Computed values

DFT-PBEsol predicts that ordered Na0.5Li0.5BC (space group P-6m2) (+3% strain applied along the [0001] axis) has an electron effective mass of 1.01 m_e.